First-principles data

clean (110) surface of molybdenum, one impact of a neutral 5 eV F atom, normal impact on a slab at 0 K, aimed 0.1 Å away from the topmost Mo, with a top Mo atom 0.10 Å off the incident axis and another Mo, 2.1 Å deep, 1.47 Å off it / r²SCAN molecular dynamics (remark: not checked against measurements; one trajectory, not a mean) / final polar angle of the scattered F atom relative to the surface normal: 14 ° / angle between the incident and final velocities of the scattered F: 166 °
bare Ru(0001), one impact of a neutral 5 eV F atom, incident along the normal, aimed at a point 0.1 Å from the highest Ru atom, on a line that passes 0.10 Å from Ru at the top and 1.48 Å from Ru 2.0 Å below the top, slab at 0 K / r²SCAN molecular dynamics (remark: not checked against measurements; one trajectory, not a mean) / final polar angle of the scattered F atom relative to the surface normal: 15 ° / angle between the incident and final velocities of the scattered F: 165 °